DFT results

Task: estimate the r²SCAN result for the (10-10) surface of anti-CdI2-type Ti2O (space group P-3m1) (15.5 Å film).
Answer: E_vac − EF 3.80 eV